interstitial H near the interface of amorphous Al2O3 on ZnO(11-20), d = 5.5 Å from interface 1 into ZnO, 1 O bond(s) for q = +1, 3 Zn bond(s) for q = -1 by TASK (remark: one site in one model; a metastable level in HSE06; the same calculation in HSE06 missed its lab check) -> transition level above valence band of ZnO (0/-1) 1.14 eV